First-principles data

HSE06 on r2SCAN geometries run on indium zinc oxide (amorphous, 5 In per 1 Zn), In atom (bonded to 5 O at 2.08 to 2.15 Å), undefected host, quenched structure no. 4 (remark: such values missed their lab check, which had only other elements; a learned potential made the glass) finished: quadrupole coupling C_Q of ¹¹⁵In = 207 MHz
binary-encounter-Bethe (BEB) theory on G0W0 levels//ωB97X-D3(BJ) run on gaseous GaMe(NMe2)2, name: bis(dimethylamido)(methyl)gallium (remark: not checked against measurements) finished: electron-impact ionization rate coefficient (Maxwellian electrons, kT = 2 eV) = 8.9e-16 m³/s, electron-impact ionization rate coefficient (Maxwellian electrons, kT = 3 eV) = 5.8e-15 m³/s, electron-impact ionization rate coefficient (Maxwellian electrons, kT = 5 eV) = 3.4e-14 m³/s, electron-impact ionization rate coefficient (Maxwellian electrons, kT = 10 eV) = 1.7e-13 m³/s